First-principles data

We ran transition-state theory on HSE06-D3(BJ)//r2SCAN+rVV10 on the reaction Ru(tmm)(CO)3 → Ru(tmm)(CO)2* + CO (Ru(tmm)(CO)3 = tricarbonyl(trimethylenemethane)ruthenium) at a full inhibitor layer of (tert-butyl)(dimethylamino)dimethylsilane (bound by SiMe2(tBu)(NMe2) + H* → SiC6H15* + C2H7N; 2.1 per nm²), less one molecule per cell, on a-SiO2 slab with 4.1 surface OH per nm² (10 Pa gas pressure, 1.45 nm² cell) (remark: not checked against measurements; one patch of a glass that a learned potential made; the slab has a lower form; with estimated vibrations) and found that its log10 of the net rate per site in s⁻¹ at 150 °C, ignoring competing reactions is -15.8, its log10 of the net rate per site in s⁻¹ at 250 °C, ignoring competing reactions is -13.2 and its log10 of the net rate per site in s⁻¹ at 350 °C, ignoring competing reactions is -11.3.

When the reaction Hf(NMe2)4 → HfC8H24N4(H)* (in which the surface's O-H bond parts, with what it took from the surface in brackets; Hf(NMe2)4 = tetrakis(dimethylamido)hafnium) at a full inhibitor layer of methanethiol (bound by MeSH + OH* → CH3S* + H2O; 3.3 per nm²), less one molecule per cell, on a-HfO2 slab with 6.7 surface OH per nm² (10 Pa gas pressure, 1.19 nm² cell) is calculated with transition-state theory on ωB97M-V//r2SCAN+rVV10 (remark: not checked against measurements; one patch of a glass that a learned potential made; the product can fall back, so it assumes a further step that takes 1 s; with estimated vibrations), the log10 of the net rate per site in s⁻¹ at 150 °C, ignoring competing reactions is 0.5, the log10 of the net rate per site in s⁻¹ at 250 °C, ignoring competing reactions is -3.6 and the log10 of the net rate per site in s⁻¹ at 350 °C, ignoring competing reactions is -6.3.

We ran transition-state theory on r2SCAN+rVV10 on the reaction Hf(NEtMe)4 → Hf(NEtMe)3* + NEtMe* (Hf(NEtMe)4 = tetrakis(ethylmethylamido)hafnium) at a full inhibitor layer of (dimethylamino)trimethylsilane (bound by SiMe3(NMe2) → SiC5H14N* + ½ H2; 2.0 per nm²) on bare W(110) slab (10 Pa gas pressure, 1.48 nm² cell) (remark: not checked against measurements; the inhibitors move aside, over an unknown barrier; the product can fall back, so it assumes a further step that takes 1 s; with estimated vibrations) and found that its log10 of the net rate per site in s⁻¹ at 150 °C, ignoring competing reactions is -27.6, its log10 of the net rate per site in s⁻¹ at 250 °C, ignoring competing reactions is -26.3 and its log10 of the net rate per site in s⁻¹ at 350 °C, ignoring competing reactions is -25.3.

We ran transition-state theory on rev-vdW-DF2//r2SCAN+rVV10 on the reaction OH* + imidazole → N2C3H3* + H2O on amorphous Al2O3 with 7.2 OH per nm² (1.11 nm² cell, gas at 10 Pa) (remark: this method missed its lab check on sticking probabilities; one patch of a glass that a learned potential made; other bonds change too; the slab has a lower form) and found that its log10 of the net rate per site in s⁻¹ at 150 °C, ignoring competing reactions is -11.4, its log10 of the net rate per site in s⁻¹ at 250 °C, ignoring competing reactions is -6.4, its log10 of the net rate per site in s⁻¹ at 350 °C, ignoring competing reactions is -4.7 and its log10 of the net rate per site in s⁻¹ at 450 °C, ignoring competing reactions is -3.6.

We ran transition-state theory on r2SCAN+rVV10 on the reaction benzotriazole → C6H4N3* + H* (by C-H scission) on bare Ru(0001) slab (10 Pa gas pressure, 1.01 nm² cell) (remark: this method missed its lab check on sticking probabilities; assumes that the H is carried off; with estimated vibrations) and found that its log10 of the net rate per site in s⁻¹ at 150 °C, ignoring competing reactions is 3.5, its log10 of the net rate per site in s⁻¹ at 250 °C, ignoring competing reactions is 4.3, its log10 of the net rate per site in s⁻¹ at 350 °C, ignoring competing reactions is 4.3 and its log10 of the net rate per site in s⁻¹ at 450 °C, ignoring competing reactions is 4.3.

When the reaction C5HF6O2* + H2O → Hhfac + OH* at a full inhibitor layer of hexafluoroacetylacetone (enol) (bound by Hhfac → C5HO2F6* + ½ H2; 2.7 per nm²) on bare Cu(111) slab (10 Pa gas pressure, 1.48 nm² cell) is calculated with transition-state theory on r2SCAN+rVV10 (remark: this method missed its lab check on layers' densities and losses; includes a rearrangement of the surface), the log10 of the net rate per site in s⁻¹ at 150 °C, ignoring competing reactions is -3.0, the log10 of the net rate per site in s⁻¹ at 250 °C, ignoring competing reactions is -1.6, the log10 of the net rate per site in s⁻¹ at 350 °C, ignoring competing reactions is -1.2 and the log10 of the net rate per site in s⁻¹ at 450 °C, ignoring competing reactions is -1.1.

When the reaction SiMe2Cl2 → SiMe2Cl* + Cl* (SiMe2Cl2 = dichlorodimethylsilane) on TiN (100), bare (10 Pa gas pressure, 1.16 nm² cell) is calculated with transition-state theory on rev-vdW-DF2//r2SCAN+rVV10 (remark: this method missed its lab check on sticking probabilities; a lower path may exist; the product can fall back, so it assumes a further step that takes 1 s), the log10 of the net rate per site in s⁻¹ at 150 °C, ignoring competing reactions is 1.7, the log10 of the net rate per site in s⁻¹ at 250 °C, ignoring competing reactions is -0.5, the log10 of the net rate per site in s⁻¹ at 350 °C, ignoring competing reactions is -2.6 and the log10 of the net rate per site in s⁻¹ at 450 °C, ignoring competing reactions is -4.0.

We ran transition-state theory on ωB97M-V//r2SCAN+rVV10 on the reaction [C2H3O2]* + Hf(NO3)4 → NO3* + [C2H3O2]Hf(NO3)3 at a full inhibitor layer of acetic acid (bound by AcOH + NH2* → C2H3O2* + NH3; 4.3 per nm²) on amorphous Si3N4 with 4.3 NH2 and 4.3 NH per nm² (1.16 nm² cell, gas at 10 Pa) (remark: not checked against measurements; from a constrained structure, not a true saddle; its edge-sharing tetrahedra may be unusually reactive; one patch of a glass that a learned potential made; the slab has a lower form; with estimated vibrations) and found that its log10 of the net rate per site in s⁻¹ at 150 °C, ignoring competing reactions is -19.3, its log10 of the net rate per site in s⁻¹ at 250 °C, ignoring competing reactions is -16.3 and its log10 of the net rate per site in s⁻¹ at 350 °C, ignoring competing reactions is -14.2.

When the reaction HfCl4 → HfCl3* + Cl* on TiC (100), bare (10 Pa gas pressure, 1.21 nm² cell) is calculated with transition-state theory on rev-vdW-DF2//r2SCAN+rVV10 (remark: this method missed its lab check on sticking probabilities; the product can fall back, so it assumes a further step that takes 1 s), the log10 of the net rate per site in s⁻¹ at 150 °C, ignoring competing reactions is -16.6, the log10 of the net rate per site in s⁻¹ at 250 °C, ignoring competing reactions is -13.1, the log10 of the net rate per site in s⁻¹ at 350 °C, ignoring competing reactions is -10.8 and the log10 of the net rate per site in s⁻¹ at 450 °C, ignoring competing reactions is -9.1.

We ran transition-state theory on r2SCAN+rVV10 on the reaction O-H* + HfCl4 → O-HfCl3* + HCl on amorphous WO3 surface bearing 4.1 OH groups per square nanometer, a model of the native oxide on W metal (10 Pa gas pressure, 1.46 nm² cell) (remark: this method missed its lab check on sticking probabilities; one patch of a glass that a learned potential made) and found that its log10 of the net rate per site in s⁻¹ at 150 °C, ignoring competing reactions is 4.2, its log10 of the net rate per site in s⁻¹ at 250 °C, ignoring competing reactions is 4.1, its log10 of the net rate per site in s⁻¹ at 350 °C, ignoring competing reactions is 4.1 and its log10 of the net rate per site in s⁻¹ at 450 °C, ignoring competing reactions is 4.0.

We ran transition-state theory on r2SCAN+rVV10 on the reaction [C4H9S]* + MoCl5 → Cl* + [C4H9S]MoCl4 at a full inhibitor layer of butanethiol (bound by BuSH + OH* → C4H9S* + H2O; 3.1 per nm²) on a-Ta2O5 slab with 4.7 surface OH per nm² (10 Pa gas pressure, 1.27 nm² cell) (remark: not checked against measurements; a higher saddle may lie on the way; from a constrained structure, not a true saddle; in the adsorbed product the ligand only bridges to the surface; one patch of a glass that a learned potential made; other bonds change too; the products lie above the transition state; the separated products may be too high; the slab has a lower form; with estimated vibrations) and found that its log10 of the net rate per site in s⁻¹ at 250 °C, ignoring competing reactions is 4.1, its log10 of the net rate per site in s⁻¹ at 400 °C, ignoring competing reactions is 4.1 and its log10 of the net rate per site in s⁻¹ at 550 °C, ignoring competing reactions is 4.0.

When the reaction Mo(cht)(CO)3 → Mo(cht)(CO)2* + CO* (Mo(cht)(CO)3 = tricarbonyl(cycloheptatriene)molybdenum) at a full inhibitor layer of butanal (bound by butanal → C4H7O* + ½ H2; 5.9 per nm²) on bare Mo(110) slab (10 Pa gas pressure, 1.54 nm² cell) is calculated with transition-state theory on rev-vdW-DF2//r2SCAN+rVV10 (remark: not checked against measurements; from a constrained structure, not a true saddle; the final products' energy is unknown; with estimated vibrations), the log10 of the net rate per site in s⁻¹ at 150 °C, ignoring competing reactions is -56.8, the log10 of the net rate per site in s⁻¹ at 250 °C, ignoring competing reactions is -46.8 and the log10 of the net rate per site in s⁻¹ at 350 °C, ignoring competing reactions is -39.9.